Crystal, Case, Theory, Remark, Result
amorphous indium zinc oxide with an atomic In:Zn ratio of 1:5, "O atom (bonded to 1 In and 2 Zn; to 4 Zn without the defect; 1.76 Å from the defect) at an O vacancy (charge +2; the missing O was bonded to 2 In and 2 Zn; nearest metals In at 2.2 Å, Zn at 2.2 Å, In at 2.4 Å, Zn at 2.5 Å and Zn at 3.2 Å)", LAK on r²SCAN geometries, "such values missed their lab check; a learned potential made the glass; the structure isn't a minimum in HSE06; the sign means little, as η is near 1", ¹⁷O QCC (C_Q) 2.89 MHz
amorphous indium gallium oxide with an atomic In:Ga ratio of 1:5, "O atom (bonded to 3 Ga; 2.87 Å from the defect) at an O vacancy (charge +2; the missing O was bonded to 3 Ga; nearest metals Ga at 2.2 Å, Ga at 2.6 Å, Ga at 2.9 Å, Ga at 3.1 Å and Ga at 3.1 Å)", LAK on r²SCAN geometries, such values missed their lab check; a learned potential made the glass, ¹⁷O QCC (C_Q) 4.61 MHz
amorphous gallium zinc oxide with an atomic Ga:Zn ratio of 1:1, "O atom (bonded to 2 Ga and 1 Zn at 1.83 to 1.95 Å), defect-free quenched configuration #8", LAK on r²SCAN geometries, such values missed their lab check; a learned potential made the glass, ¹⁷O QCC (C_Q) 5.28 MHz
amorphous indium zinc oxide with an atomic In:Zn ratio of 2:1, "O atom (bonded to 3 In and 1 Zn at 2.06 to 2.16 Å), defect-free quenched configuration #5", r²SCAN with semicore states, such values missed their lab check; a learned potential made the glass, ¹⁷O QCC (C_Q) 2.06 MHz
amorphous Ga-Zn oxide (Ga:Zn = 2:1), "O atom (bonded to 3 Ga; 2.61 Å from the defect) at interstitial H (charge -1; as a hydroxyl; nearest metals Ga at 2.4 Å, Zn at 2.7 Å, Ga at 2.7 Å, Ga at 3.0 Å and Zn at 3.1 Å)", LAK on r²SCAN geometries, such values missed their lab check; a learned potential made the glass; metals trap two of the electrons, ¹⁷O QCC (C_Q) 5.13 MHz
amorphous In-Ga-Zn oxide (In:Ga:Zn = 2:3:1), "O atom (bonded to 1 In and 2 Ga; 3.96 Å from the defect) at an O vacancy holding one H (charge -1; as H on metal; the missing O was bonded to 2 In and 2 Ga; nearest metals In at 1.6 Å, In at 2.1 Å, Ga at 2.2 Å, Ga at 2.3 Å and Zn at 3.4 Å)", r2SCAN, "such values missed their lab check; a learned potential made the glass; metals trap two of the electrons, and in HSE06 such forms are almost never as stable as charge +1", ¹⁷O QCC (C_Q) 4.89 MHz; ηQ 0.41
amorphous 2:1:3 indium-gallium-zinc oxide, "O atom (bonded to 2 In and 2 Zn; 3.56 Å from the defect) at interstitial H (charge -1; as a hydroxyl; nearest metals In at 2.3 Å, In at 2.5 Å, Zn at 2.5 Å, Zn at 2.6 Å and Zn at 2.7 Å)", LAK on r²SCAN geometries, "such values missed their lab check; a learned potential made the glass; metals trap two of the electrons, and in HSE06 such forms are almost never as stable as charge +1", ¹⁷O QCC (C_Q) 3.11 MHz
amorphous gallium zinc oxide with an atomic Ga:Zn ratio of 5:1, "O atom (bonded to 2 Ga and 1 Zn at 1.80 to 2.13 Å), defect-free quenched configuration #4", LAK on r²SCAN geometries, such values missed their lab check; a learned potential made the glass, ¹⁷O QCC (C_Q) 5.41 MHz
amorphous In-Ga-Zn oxide (In:Ga:Zn = 1:3:6), "O atom (bonded to 2 Ga and 1 Zn; 3.76 Å from the defect) at interstitial H (charge -1; as a hydroxyl; nearest metals Zn at 2.4 Å, In at 2.6 Å, Ga at 2.6 Å, Ga at 2.6 Å and Zn at 2.7 Å)", r2SCAN, "such values missed their lab check; a learned potential made the glass; metals trap two of the electrons, and in HSE06 such forms are almost never as stable as charge +1", ¹⁷O QCC (C_Q) 4.13 MHz; ηQ 0.80
amorphous In-Ga oxide (In:Ga = 3:1), "O atom (bonded to 3 In and 1 Ga; 3.75 Å from the defect) at interstitial H (charge -1; as a hydroxyl; nearest metals In at 2.3 Å, In at 2.4 Å, In at 2.7 Å, In at 2.9 Å and In at 2.9 Å)", r2SCAN, "such values missed their lab check; a learned potential made the glass; metals trap two of the electrons, and in HSE06 such forms are almost never as stable as charge +1", ¹⁷O QCC (C_Q) 2.81 MHz; ηQ 0.67
amorphous In-Ga oxide (In:Ga = 1:1), "O atom (bonded to 3 Ga at 1.86 to 1.97 Å), defect-free, quenched sample 6", r²SCAN with semicore states, such values missed their lab check; a learned potential made the glass, ¹⁷O QCC (C_Q) 5.23 MHz
amorphous gallium zinc oxide with an atomic Ga:Zn ratio of 1:2, "O atom (bonded to 1 Ga and 3 Zn at 1.84 to 2.08 Å), defect-free quenched configuration #3", LAK on r²SCAN geometries, such values missed their lab check; a learned potential made the glass, ¹⁷O QCC (C_Q) -3.20 MHz
amorphous 1:2:1 indium-gallium-zinc oxide, "O atom (bonded to 2 Ga and 1 Zn; 2.63 Å from the defect) at interstitial H (charge -1; as H on metal; nearest metals Ga at 1.6 Å, Ga at 2.7 Å, Zn at 2.7 Å, Zn at 3.0 Å and Zn at 3.3 Å)", r2SCAN, such values missed their lab check; a learned potential made the glass; usually not the lowest form at this charge, ¹⁷O QCC (C_Q) 5.59 MHz; ηQ 0.65
amorphous indium zinc oxide with an atomic In:Zn ratio of 1:3, "O atom (bonded to 2 In and 2 Zn; 3.09 Å from the defect) at interstitial H (charge +1; as a hydroxyl; nearest metals Zn at 2.4 Å, In at 2.5 Å, Zn at 2.5 Å, In at 2.6 Å and Zn at 3.0 Å)", LAK on r²SCAN geometries, such values missed their lab check; a learned potential made the glass, ¹⁷O QCC (C_Q) 2.48 MHz
amorphous In-Ga-Zn oxide (In:Ga:Zn = 1:4:1), "O atom (bonded to 1 In and 2 Ga; 2.73 Å from the defect) at an O vacancy with one H 3.1 Å away (charge -1; as H on metal; the missing O was bonded to 3 Ga; the metals nearest to the vacant site are Ga at 1.6 Å, Ga at 2.3 Å, Ga at 2.6 Å, Ga at 3.0 Å and Zn at 3.2 Å)", r2SCAN, "such values missed their lab check; a learned potential made the glass; it may ionize in a larger cell; metals trap two of the electrons, and in HSE06 such forms are almost never as stable as charge +1; includes a lasting rearrangement of the glass", ¹⁷O QCC (C_Q) 4.55 MHz; ηQ 0.62
amorphous indium zinc oxide with an atomic In:Zn ratio of 1:2, "O atom (bonded to 2 In and 2 Zn at 1.96 to 2.15 Å), defect-free quenched configuration #4", LAK on r²SCAN geometries, such values missed their lab check; a learned potential made the glass, ¹⁷O QCC (C_Q) -1.98 MHz